formula  symmetry  system  theory  remark  exothermicity of O2 uptake (RPA) [eV per molecule]
PtPdOs2Zr2Hf2Sb4  Pmm2  reaction: uptake_O2  the RPA on a reaction (on r2SCAN's orbitals, with some energies from r2SCAN)  from its rivals  9.76